MoLiO2 [I4_1/amd]
functional: r²SCAN+U, by a search for non-collinear orders
total magnetization from a noncollinear calculation: 0.00 μB per formula unit

CoCrMoO6 [P-421m]
functional: r²SCAN
net spin moment: 0.33 Bohr magnetons per atom

CrRb3F7 [P4/mbm]
functional: r²SCAN+U
remark: the magnetic order is undecided
maximum magnetic moment on an individual atom: 1.62 μB
μ_0M_s: 0.00 T
energy of the lowest non-ferromagnetic order relative to the ferromagnetic state: 0.0 meV per magnetic atom

Pt7Sm3Sb4 [C2/m]
functional: r²SCAN
shear modulus μ: 47.8 GPa
E-modulus: 128 GPa

Bi2MgLa2I2 [R-3m]
functional: r²SCAN+rVV10
formation enthalpy: -1.16 eV per atom

Ta3SnS6 [P6_3/mcm]
functional: r²SCAN
atomic volume: 21.2 Å³ per atom

MnBeF4 [Cmcm]
functional: r²SCAN+U
maximum magnetic moment on an individual atom: 4.27 μB
μ_0M_s: 0.00 T
energy of the lowest non-ferromagnetic order relative to the ferromagnetic state: -6 meV per magnetic atom

BaVN2I [C2221]
functional: r²SCAN+rVV10
shear modulus μ: 25.2 GPa
E-modulus: 61.5 GPa

OsW [Cmcm]
functional: PBE
formation enthalpy: 0.18 eV per atom

β-ZnC2O4
functional: r²SCAN
density ρ: 3.50 g/cm3
energy above the lowest-energy combination of other phases: 81 meV atom⁻¹
cohesive energy: 5.35 eV per atom

W3Sr2Li2O12 [R32]
functional: HSE06
calculated smallest direct band-gap energy Eg,dir: 6.42 eV
density ρ: 4.19 g/cm3
energy above the lowest-energy combination of other phases: 132 meV atom⁻¹

CrNa3Cl5 [Cmmm]
functional: r²SCAN+U+rVV10
formation enthalpy: -1.75 eV per atom

Fe2ThP2 [P4/nmm]
functional: r²SCAN
density ρ: 8.78 g/cm3
energy above the lowest-energy combination of other phases: 102 meV atom⁻¹
cohesive energy: 5.21 eV per atom
DOS at the Fermi level: 0.44 per eV per atom

SnZr4Ba3O12 [R3m]
functional: r²SCAN
net spin moment: 0.00 Bohr magnetons per atom

Nb2Tm4O11 [P-1]
functional: PBE
density ρ: 7.93 g/cm3

TiLa2SeS4 [Pmc2_1]
functional: HSE06
calculated smallest direct band-gap energy Eg,dir: 0.45 eV